{"compound": "Sc2O2Se", "space_group": "P-3m1", "system": "(01-11) surface plane", "method": "HSE06, with the vacuum from r2SCAN+rVV10", "HSE06 ionization potential [eV]": 5.27, "electron affinity (EA) from the HSE06 hybrid functional [eV]": 3.16}
{"compound": "thorium oxide selenide", "space_group": "P4/nmm", "system": "(001) surface plane", "method": "HSE06, with the vacuum from r2SCAN+rVV10", "HSE06 ionization potential [eV]": 6.45, "E_vac − E_CBM (HSE06, most stable face) [eV]": 4.87}
{"compound": "MoSI", "space_group": "F-43m", "system": "(100) surface plane", "method": "HSE06, with the vacuum from r2SCAN+rVV10", "HSE06 ionization potential [eV]": 5.44, "E_vac − E_CBM (HSE06, most stable face) [eV]": 3.56}
{"compound": "NaBaAs (sodium barium arsenide)", "space_group": "P4/nmm", "system": "(001) surface plane", "method": "HSE06, with the vacuum from r2SCAN+rVV10", "HSE06 ionization potential [eV]": 2.20, "electron affinity (EA) from the HSE06 hybrid functional [eV]": 1.19}
{"compound": "2H delafossite copper(I) gallium oxide", "system": "(10-10) surface plane", "method": "HSE06, with the vacuum from r2SCAN+rVV10", "HSE06 ionization potential [eV]": 5.97, "E_vac − E_CBM (HSE06, most stable face) [eV]": 3.48}
{"compound": "ThTeF2", "space_group": "Pmmn", "system": "(011) surface", "method": "HSE06, with the vacuum from r2SCAN+rVV10", "HSE06 ionization potential [eV]": 5.20, "electron affinity (EA) from the HSE06 hybrid functional [eV]": 3.08}
{"compound": "Ag3TaSe4", "space_group": "P-43m", "system": "(110) surface", "method": "HSE06, with the vacuum from r2SCAN+rVV10", "HSE06 ionization potential [eV]": 5.20, "electron affinity (EA) from the HSE06 hybrid functional [eV]": 2.70}
{"compound": "CuGaI4", "space_group": "I-4", "system": "(100) surface", "method": "HSE06, with the vacuum from r2SCAN+rVV10", "HSE06 ionization potential [eV]": 6.49, "electron affinity (EA) from the HSE06 hybrid functional [eV]": 3.72}
{"compound": "Tl2Cu2GeS4", "space_group": "P2/c", "system": "(100) surface plane", "method": "HSE06, with the vacuum from r2SCAN+rVV10", "HSE06 ionization potential [eV]": 4.19, "E_vac − E_CBM (HSE06, most stable face) [eV]": 2.78}
{"compound": "AsTeI", "space_group": "P21/m", "system": "(001) surface", "method": "HSE06, with the vacuum from r2SCAN+rVV10", "HSE06 ionization potential [eV]": 5.77, "electron affinity (EA) from the HSE06 hybrid functional [eV]": 4.45}
{"compound": "Ruddlesden–Popper Cs3Cd2Cl7", "system": "(001) surface plane", "method": "HSE06, with the vacuum from r2SCAN+rVV10", "HSE06 ionization potential [eV]": 6.60, "E_vac − E_CBM (HSE06, most stable face) [eV]": 2.73}
{"compound": "cuprous aluminum chloride", "space_group": "I-4", "system": "(100) surface plane", "method": "HSE06, with the vacuum from r2SCAN+rVV10", "HSE06 ionization potential [eV]": 7.46, "electron affinity (EA) from the HSE06 hybrid functional [eV]": 2.76}
{"compound": "sodium hexafluoroplumbate(IV)", "space_group": "R-3", "system": "(0001) surface plane", "method": "HSE06, with the vacuum from r2SCAN+rVV10", "HSE06 ionization potential [eV]": 11.01, "electron affinity (EA) from the HSE06 hybrid functional [eV]": 5.65}
{"compound": "BiICl2", "space_group": "C2/m", "system": "(001) surface, against: InP", "method": "HSE06, with the vacuum from r2SCAN+rVV10", "HSE06 ionization potential [eV]": 7.36, "electron affinity (EA) from the HSE06 hybrid functional [eV]": 4.09}
{"compound": "AgPbOBr", "space_group": "P4/nmm", "system": "(001) surface plane", "method": "HSE06, with the vacuum from r2SCAN+rVV10", "HSE06 ionization potential [eV]": 5.14, "E_vac − E_CBM (HSE06, most stable face) [eV]": 3.89}
{"compound": "lutetium disilicate", "space_group": "C2/m", "system": "(110) surface plane, against: SiC", "method": "HSE06, with the vacuum from r2SCAN", "HSE06 ionization potential [eV]": 8.20, "electron affinity (EA) from the HSE06 hybrid functional [eV]": 1.67}
{"compound": "TlBO3", "space_group": "R-3c", "system": "(10-14) surface", "method": "HSE06, with the vacuum from r2SCAN+rVV10", "HSE06 ionization potential [eV]": 7.91, "electron affinity (EA) from the HSE06 hybrid functional [eV]": 5.60}
{"compound": "Na2PbHg3Cl12 (sodium lead mercury chloride)", "space_group": "C2/m", "system": "(001) surface plane", "method": "HSE06, with the vacuum from r2SCAN+rVV10", "HSE06 ionization potential [eV]": 8.43, "E_vac − E_CBM (HSE06, most stable face) [eV]": 5.79}
{"compound": "KLiBi2O6 (potassium lithium bismuth oxide)", "space_group": "P-31m", "system": "(0001) surface plane", "method": "HSE06, with the vacuum from r2SCAN+rVV10", "HSE06 ionization potential [eV]": 5.76, "E_vac − E_CBM (HSE06, most stable face) [eV]": 2.51}
{"compound": "NbO2Br", "space_group": "Ama2", "system": "(010) surface", "method": "HSE06, with the vacuum from r2SCAN+rVV10", "HSE06 ionization potential [eV]": 7.90, "E_vac − E_CBM (HSE06, most stable face) [eV]": 5.26}
{"compound": "HgVO3 (mercury vanadium oxide)", "space_group": "P-1", "system": "(01-1) surface plane", "method": "HSE06, with the vacuum from r2SCAN+rVV10", "HSE06 ionization potential [eV]": 8.00, "E_vac − E_CBM (HSE06, most stable face) [eV]": 5.26}
{"compound": "Zr2Br6Cl", "space_group": "C2/m", "system": "(001) surface plane, against: TiO2", "method": "HSE06, with the vacuum from r2SCAN+rVV10", "HSE06 ionization potential [eV]": 5.47, "electron affinity (EA) from the HSE06 hybrid functional [eV]": 4.27}
{"compound": "B2TeSe", "space_group": "P-3m1", "system": "(0001) surface plane", "method": "HSE06, with the vacuum from r2SCAN+rVV10", "HSE06 ionization potential [eV]": 5.39, "E_vac − E_CBM (HSE06, most stable face) [eV]": 3.28}
{"compound": "NbSe2Br2", "space_group": "P-1", "system": "(001) surface plane", "method": "HSE06, with the vacuum from r2SCAN+rVV10", "HSE06 ionization potential [eV]": 5.71, "E_vac − E_CBM (HSE06, most stable face) [eV]": 3.86}